Simulation summary

When Cd3AgPd3Co [P4mm, no. 99] is calculated with PET-OMat-S (machine-learned potential), the bulk modulus is 94 GPa.

We ran GGA-PBEsol on ordered CsAg4Te1.5Se1.5 [Pmm2, no. 25] and found that its volume is 26 Å³ per atom.

We ran LDA on B6O [R-3m] and found that its calculated band gap is 2.0 eV.

When In2CdS4 [Fd-3m, no. 227] is calculated with GGA-PBEsol, the formation energy is -0.6 eV per atom.

When TiGe2O6 [C2] (on the lattice of TiSi2O6) is calculated with GGA-PBEsol (remark: doubtful), the mean distance to the nearest neighbour is 1.753 Å and the mean distance from the Ge site to its 4 nearest neighbours is 1.752 Å.

When ordered Na0.5Li0.5Ta0.5Nb0.5O3 [R3, no. 146] is calculated with GGA-PBE, the density is 5.682 g/cm³, the mean distance to the nearest neighbour is 1.983 Å, the lattice constant a is 5.389 Å, the lattice constant c is 13.94 Å and the mean distance from the Na site to its 12 nearest neighbours is 2.793 Å.

When Mn2NaF7 [Cmmm, no. 65] is calculated with PBE+U, the magnetic moment is 0.0 μB per atom.

When Al2YN3 [Cmc2_1, no. 36] (uniaxial strain ∥ [010]: -1%) is calculated with SevenNet-0+D3(BJ) (machine-learned potential), the energy relative to the unstrained cell is 0.580 meV/atom and the uniaxial stress, positive in tension is -1.496 GPa.

When YGaIn2N4 [I-4, no. 82] is calculated with SevenNet-l3i5 (machine-learned potential) (remark: without LO-TO splitting), the highest zone-center phonon is 576 cm⁻¹.

When CdI2-type PdTe2 is calculated with rev-vdW-DF2, the formation energy is -0.3 eV per atom. As measured, it has a formation enthalpy of -75.75 kJ/mol (298.15 K, solution calorimetry).

When Cd2Pt2FeCr [R3m, no. 160] is calculated with PET-OMat-S (machine-learned potential) (remark: not the ground state), the lowest optical phonon at the zone centre (negative if imaginary) is 34.22 cm⁻¹.

We ran r2SCAN+D3(BJ) on ordered Hf0.5Zr0.5TaTe4 [P2/m, no. 10] (uniaxial strain ∥ [010]: -1.2%) and found that its volume is 29 Å³ per atom.